Calculated properties

At the PBEsol level, the band of the N-C stretch of CH3 bonded to N (mixed with the C-C stretch of CH3 bonded to C; the 3rd highest in wavenumber of 3 such; 2 modes per cell) at the reacting site after the step N-H* + Hf(NEtMe)4 → N-Hf(NEtMe)3* + HNEtMe on (0001)-oriented β-Si3N4 with 6.0 NH2 and 6.0 NH surface species per nm² (1.5 nm² cell) (remark: not checked against measurements; the product may have lower forms; rough, from few k-points) shows an infrared intensity (per cell, summed over both in-plane directions) of 260 km/mol.

At the RPBE//rev-vdW-DF2 level, the reaction Cu(s) + CH3CH2I(g) → CuI(s) + 3/4 C(s) + 5/4 CH4(g) (remark: not checked against measurements) shows an electronic reaction energy of -0.77 eV, a reaction free energy with each gas at 1 bar (200 °C) of -0.87 eV, a reaction free energy with each gas at 1 bar (300 °C) of -0.88 eV and a reaction free energy with each gas at 1 bar (400 °C) of -0.89 eV.

According to r2SCAN, an ordered alloy with Te substituting for 1 of 16 Si atoms in Si (Fd-3m, no. 227) (neutral Si15Te cell of symmetry R3m, in shear on (111) along [11-2], other stresses relaxed) (remark: the structure may change to another form before the highest stress; the cell distorts with no load, and only one orientation of that was followed; a metastable form, as the cell has a lower one with no load) has a volume change (at 10.5% shear strain) of -0.2 %, a volume change (at 14% shear strain) of -0.4 %, a volume change (at 17.5% shear strain) of -0.8 %, a volume change (at 21% shear strain) of -1.3 %, a volume change (at 24.5% shear strain) of -1.9 % and a volume change (at 28% shear strain) of -2.5 %.

At the RPBE ΔSCF on r²SCAN+rVV10 geometries level, a C atom (bonded to 3 H and C, and to Ti of the surface) of intact adsorbed Ta(NtBu)(NEt2)3 on bare (001) surface of C54-TiSi2 (coverage 0.64 per nm²) (remark: its lab check passed, but had no case like this; the thin slab distorts; the surface is metastable, as it has a lower form; partly dissociated, with a bond stretched by over 18%; at best metastable, as a reacted form is lower; a bond of the surface opens) shows a core-level C 1s binding energy (from the Fermi level, calibrated to one measured line) of 285.05 eV.

According to ωB97M-V/C-PCM//B3LYP-D4, the aqueous cleavage of the Sn-O bond of Sn(OH)3-OIn(OH)2(H2O) (a cluster model of an oxide of In, Ga, Zn or Sn, such as IGZO or ITO) by H2O2 (keeping its O-O bond) (3 further explicit waters, etchant at 1 mol/L, a path on which the metal first binds the new group) (remark: this method missed its lab check; the change with temperature is unreliable; the metal has fewer neighbors than in many solids, so may react far more easily than its film; the metal may hold too few waters; ωB97M-V's barriers on metals are below measured ones; forms with a further bridge, which can be much lower, were left out) has a log10 of the Eyring rate per bond in s⁻¹ (80 °C, 1 mol/L of etchant) of 4.7.

According to HSE06+D3(BJ)//r²SCAN+rVV10, Cl adatom on clean wz-ZnO(10-10), single-adatom limit (remark: not checked against measurements; the program warned about an electronic state) has an adsorption energy from the free atom (negative if bound) of -1.239 eV.

According to HSE06, K substituting for Zr (K_Zr) in ZrO2 (Pca21, no. 29) has a highest stable charge of 3 e and a lowest stable charge of -3 e.

At the rev-vdW-DF2 level, a bilayer of SnSSe (S-Sn-Se from the bottom) midway between AbC AcB and AbC BaC stacking (sites lettered from the bottom, anions in capitals) (remark: not checked against measurements; sensitive to the choice of valence shells) shows an energy relative to AbC AcB stacking of 16.56 meV per unit cell and an interlayer spacing between the facing atomic planes of 3.083 Å.

At the TASK level, H_i near the HfO2/InAs(001) interface with In termination (2.1 Å into the InAs from interface 1, the upper cation-terminated (001) face of InAs against HfO2, bonded to 1 As at charge +1, bonded to 1 In at charge -1) (remark: one site in one model; shallow levels aren't counted) shows a stable charge across the gap of InAs of 1 e.

According to HSE06, Hf substituting for Si next to Zr substituting for Si (Hf_Si–Zr_Si) in quartz (SiO2) (P3221, no. 154) (charge +1, spin 1/2, about C1 symmetry, nucleus: Si with 4 O at 1.61 Å, 4.21 Å from the atom with the most spin) (remark: the isotropic part lacks core polarization) has an isotropic ²⁹Si hyperfine coupling a of -0.73 MHz and an axial ²⁹Si hyperfine coupling b (A∥ = a + 2b) of -0.26 MHz.

According to r2SCAN, a substitutional Bi dopant next to a substitutional C dopant (Bi_Ge–C_Ge) in α-Ge (net spin 0 μB at charge +1 and 1 μB at charge 0) (remark: such barriers missed their lab check, and real ones can be far lower) has a classical capture barrier from the configuration-coordinate curves (hole capture at charge 0) of 0.00 eV.

According to r²SCAN+rVV10, a neutral P atom on N's site in clean InN(0001) surface with indium adatoms in a (2×2) arrangement (1.30 nm² cell) (remark: this method missed its lab check; its electronic state is in doubt) has a segregation energy from the sixth atomic layer to the second atomic layer (negative if favourable) of -0.70 eV.

According to r²SCAN-D4/SMD//B3LYP-D4, the aqueous cleavage of the Si-C bond of SiF3-CH2NH2 (a cluster model of a low-k film, as made or after a plasma) by HF (3 further explicit waters, etchant at 1 mol/L, associative path) (remark: this method missed its lab check) has a Gibbs energy barrier at 25 °C (largest rise from the reactants or any minimum reached first, even off the path) of 106.6 kJ/mol and a log10 of the Eyring rate per bond in s⁻¹ (25 °C, 1 mol/L of etchant) of -5.9.

At the LDA level, B3-type GaN with cation-site occupancies of 4.17% Zn and 4.17% Ge (stress-free, one quasi-random Ga44Zn2Ge2N48 cell) (remark: not checked against measurements) shows an energy relative to the wurtzite phase of 16.2 meV per formula unit.

According to DD-r²SCAN, interstitial C next to interstitial O in 4H-SiC (P63mc) (net spin 1 μB at charge +1 and 0 μB at charge 0) has a mass-weighted displacement ΔQ between the charge states (+1/0) of 2.10 amu^½ Å and a largest displacement of an atom between the charge states (+1/0) of 0.41 Å.

At the r²SCAN+rVV10//rev-vdW-DF2 level, the reaction 4 W(s) + Zn(C2H5)2(g) → 4 WC(s) + Zn(s) + 5 H2(g) (remark: this method missed its lab check, putting depositions too far uphill) shows an electronic reaction energy of -1.21 eV, a reaction free energy with each gas at 1 bar (200 °C) of -4.05 eV, a reaction free energy with each gas at 1 bar (300 °C) of -4.43 eV and a reaction free energy with each gas at 1 bar (400 °C) of -4.82 eV.

At the rev-vdW-DF2 level, adsorbed Ir(CH2CHCH2)(CO)3 on Ir(211) with preadsorbed NH at 7.7 per nm² (1.82 nm² cell) (remark: this method missed its lab check on clean surfaces; an adsorbed state may be short-lived; it may split as it lands) shows an adsorption energy (negative if bound) of -3.08 eV and a change in adsorption energy from the clean surface (positive if weaker) of 0.89 eV.

According to r²SCAN+rVV10, the etch step *OH + *OH → *O + H2O(g) (H2O forming from OH and a neighbouring OH; once the site has reacted with 2 HBr) on α-Al2O3 (1-102) surface without adsorbates (1.22 nm² cell) (remark: not checked against measurements; other bonds change too; the initial surface may have a lower form) has a reaction energy (to the separated products, at the best site found) of 2.92 eV.

At the level of a mean-field microkinetic model on r²SCAN+rVV10//rev-vdW-DF2 (worse than guessing on published processes), thermal ALD of MoSi2 on Mo/Si-terminated tetragonal MoSi2(110) from MoF5, then SiH4, then H2 (doses: 10 Pa for 2 s then 100 Pa for 10 s then 100 Pa for 10 s, with 5 s purges) (remark: this model missed its lab check; growth from the precursor alone may be false; some by-products' volatility is assumed; self-limited growth; the outcome rests on a by-product's vapour pressure, which is very unsure) shows a net Mo growth per cycle (200 °C) of 4.6 atoms/nm² and a net Si growth per cycle (200 °C) of 9.2 atoms/nm².

At the r2SCAN level, C on Si's site with added H near the interface of SiO2 on Si0.75Ge0.25(001) strained to Si (3.5 Å into the Si0.75Ge0.25 from interface 1) (remark: one site in one model; not checked against measurements) shows a binding energy (positive if bound) relative to interstitial H 8.3 Å into the Si0.75Ge0.25 (Fermi level at the VBM of Si0.75Ge0.25) of 1.14 eV, a binding energy (positive if bound) relative to interstitial H 8.3 Å into the Si0.75Ge0.25 (Fermi level at mid-gap of Si0.75Ge0.25) of 1.35 eV and a binding energy (positive if bound) relative to interstitial H 8.3 Å into the Si0.75Ge0.25 (Fermi level at the CBM of Si0.75Ge0.25) of 1.26 eV.

According to optB86b-vdW, a bilayer of GaSe-type Ga2SSe (S-Ga-Ga-Se from the bottom) on HfS2 in AbC BaaB stacking (sites lettered from the bottom, anions in capitals, strained to a common lattice) (remark: not checked against measurements; sensitive to the choice of valence shells) has an energy relative to AbC AccA stacking of 9.88 meV per unit cell and an interlayer spacing between the facing atomic planes of 3.098 Å.

At the rev-vdW-DF2 level, atomic Si adsorbed on Si-terminated Mo3Si(110) precovered with 17.7 Si per nm² (1.35 nm² cell) (remark: the surface itself rearranges; the search may have missed a lower arrangement of the layer) shows a net Bader charge on the adsorbate of 0.19 e, a work function change on adsorption of 0.00 eV and a highest harmonic wavenumber of the adsorbate of 242 cm-1.

At the HSE06 on r²SCAN geometries level, an In atom (neighbours O at 2.12, 2.17, 2.18 and 2.29 Å; H at 1.82 Å; nearest metal Zn at 2.99 Å; 1.82 Å from the defect) at an O vacancy holding two H (charge 0; as two H on metals; the missing O was bonded to 3 In and 1 Zn; nearest metals In at 2.0 Å, Zn at 2.3 Å, In at 2.5 Å, In at 2.5 Å and Zn at 2.6 Å) in amorphous indium gallium zinc oxide with an atomic ratio of In:Ga:Zn = 2:1:3 (remark: such values missed their lab check, which had only other elements; a learned potential made the glass) shows a quadrupole coupling C_Q of ¹¹⁵In of 223 MHz and a field-gradient asymmetry η of 0.85.

At the PBE0-D3(BJ) on r²SCAN+rVV10 geometries level, one NH3 molecule in a-SiOₓ (x = 1.5, Si44O66 model) (remark: not checked against measurements; the glass is a bond-switching model) shows a solution energy at the lowest site (from the free gas, negative if bound, median over 5 cells) of -0.67 eV.

According to PBEsol, Cr at the Σ5 (310)[001] symmetric tilt grain boundary in fcc Rh (one solute atom per 0.91 nm²) (remark: only its sign in r2SCAN was checked against measurements) has a Rice-Wang change in the work of separation per solute atom (negative if embrittling) (solute at its most stable site on either fracture surface) of -0.13 eV.

According to PBE0-D3(BJ)/SMD//B3LYP-D4, HF + SiF3(SiF3) → SiHF3 + SiF4 (in water) (undissociated molecules at 1 mol/L in pure water, no explicit solvent) (remark: checked against only a few measurements; the continuum hydrates HF too weakly) has a Gibbs energy of reaction at 25 °C of -149.0 kJ/mol.

According to r²SCAN+rVV10, the band of the umbrella of CH3 bonded to three Mo (mixed with the antisymmetric deformation of CH3 bonded to three Mo; one mode per cell) at the reacting site before the step Me* → CH2* + H* (earlier: Me is adsorbed alone) on pristine Mo(110) (1.1 nm² cell) has a share of the named motion in the band of 78 %.

According to r2SCAN, CoSi (P213) (B20 structure, in tension along [100], other stresses relaxed) has a transverse strain (along [010], at 1% tensile strain) of -0.3 %, a transverse strain (along [010], at 2.5% tensile strain) of -0.7 %, a transverse strain (along [010], at 5% tensile strain) of -1.3 %, a transverse strain (along [010], at 7.5% tensile strain) of -1.9 %, a transverse strain (along [010], at 10% tensile strain) of -2.5 % and a transverse strain (along [010], at 12.5% tensile strain) of -3.0 %.

According to PBEsol ΔSCF on r²SCAN geometries, Ca substituting for Ga (Ca_Ga) in zinc-blende GaAs (F-43m, no. 216) (charge -1, atom: As with 3 Ga at 2.40 Å and 1 Ca at 2.73 Å, 2.7 Å from the defect) (remark: such values missed their lab check; one k-point can split like atoms by about 0.3 eV) has a core-level As 3d binding-energy shift (relative to the perfect crystal) of -0.80 eV.

According to HSE06, a N-on-O antisite defect next to an O-on-N antisite defect (N_O–O_N) in sinoite (Si2N2O) (in its lowest form at each charge) (remark: its two charges lie on unlike sites or axes; not checked against measurements) has a transition level above valence band (+1/0) of 1.10 eV, a pressure coefficient of the transition level's height above the valence band (+1/0) of 6 meV/GPa and a pressure coefficient of the transition level's depth below the conduction band (+1/0) of 52 meV/GPa.

At the ωB97M-V/C-PCM//B3LYP-D4 level, water-induced Si–Si bond scission in the SiF3-SiH2F cluster model of silicon in aqueous solution (3 further explicit waters, in pure water, associative path) (remark: this method missed its lab check) shows a Gibbs energy of the reactant complex relative to the separated reactants (25 °C) of 5.0 kJ/mol, a Gibbs energy of the first transition state relative to the separated reactants (Si-O forms and H transfer, 25 °C) of 45.0 kJ/mol, a Gibbs energy of the intermediate relative to the separated reactants (adduct, 25 °C) of 14.5 kJ/mol, a Gibbs energy of the second transition state relative to the separated reactants (Si-Si breaks and 3 H transfers, 25 °C) of 92.4 kJ/mol and a Gibbs energy of the product complex relative to the separated reactants (25 °C) of -105.0 kJ/mol.

At the LAK on r²SCAN geometries level, α-Ga2O3 (R-3c) with a 3.12% Nb fraction on the Ga sublattice (1.3×10²¹ cm⁻³) (periodic array of neutral dopants, at the undoped r2SCAN lattice, no spin-orbit coupling) (remark: not checked against measurements) shows a calculated mean energy of the majority-spin Nb d level in the gap (above the valence band edge) of 3.97 eV, a calculated bottom of the majority-spin Nb d level in the gap (above the valence band edge) of 3.96 eV, a calculated top of the majority-spin Nb d level in the gap (above the valence band edge) of 3.98 eV, a filling of the majority-spin Nb d level in the gap of 96 % and a share on Nb of the majority-spin Nb d level in the gap of 80 %.